formula, symmetry, system, theory, remark, "minimum eigenvalue of ΔPij = Pij(saddle) − ⟨Pij(ground state)⟩, averaged over orientations, P being the elastic dipole tensor (positive for expansion) [eV]", "middle eigenvalue of ΔP = P_saddle − ⟨P_ground state⟩, with ⟨ ⟩ the average over orientations (positive for lattice expansion) [eV]", largest principal value of the saddle-point elastic dipole tensor relative to the orientationally averaged ground-state dipole tensor (positive for lattice expansion) [eV]
α-quartz GeO2, -, "La interstitial migration, path: the lowest for long-range travel along one line, charge +3", PBEsol, a rival form or path lies close; depends on the cell's size; not checked against measurements, -8.9, -1.1, 6.9
zircon (ZrSiO4), -, "N interstitial migration, path: the lowest for long-range travel, charge +3", HSE06, not checked against measurements, -1.3, 4.7, 8.5
CaF2, Fm-3m, "Ge migration by the interstitial mechanism, path: the lowest for long-range travel, charge 0", PBEsol, not checked against measurements, -5.6, -4.0, 7.2
MgO, Fm-3m, "Mn migration by the interstitial mechanism, path: the lowest for long-range travel, charge +2", HSE06, a rival form or path lies close; the supercell may bias an open shell's anisotropy; not checked against measurements, -18.2, 8.6, 10.4